Simulation summary

Rh2NiZn4 (I4/mmm), Zn-site Ga (GaZn), 1 in 16; r2SCAN meta-GGA; density of states within about 0.4 eV of the Fermi level: 0.232 states/eV per atom
SrPtNiGa2 (P4/nmm), neutral Ni vacancy (VNi), 30-atom cell; HISS; density of states within about 0.4 eV of the Fermi level: 0.368 states/eV per atom
La2Au3ZnGa4 (P-4m2); HSE06 hybrid DFT; density of states within about 0.4 eV of the Fermi level: 0.379 states/eV per atom
HfNb2Si2C5 (Cm), Nb-site Y (YNb) (site 1 of 2), 1 in 6; r2SCAN meta-GGA; density of states within about 0.4 eV of the Fermi level: 0.315 states/eV per atom
HfZr5N6 (P-6m2); vdW-DF-C09; density of states within about 0.4 eV of the Fermi level: 0.258 states/eV per atom
Y2Ga3Al3 (R-3m); DFT-LDA; density of states within about 0.4 eV of the Fermi level: 0.360 states/eV per atom
TaSn3SSe7 (P3m1); r2SCAN+SOC; density of states within about 0.4 eV of the Fermi level: 0.197 states/eV per atom
Y2Pd6P3 (P31m), neutral antisite P on the Pd sublattice (PPd) (10-fold site), 33-atom cell; r2SCAN-L; density of states within about 0.4 eV of the Fermi level: 0.421 states/eV per atom